CdZn5SSe5 in #8, V_Se (q = 0) (site 2 of 5), 36-atom simulation cell by optB86b-vdW => theoretical max. energy gap near E_F 1.310 eV, theoretical occupied-unoccupied gap 1.310 eV